Simulation summary

With HSE06, we obtain for Rb<sub>2</sub>NaAlO<sub>3</sub> (C2/m) a computed least direct gap of 4.38 eV. Calculations on CaPbTi<sub>2</sub>O<sub>6</sub> (Amm2) with r2SCAN yield a volume of 12.7 Å³/atom.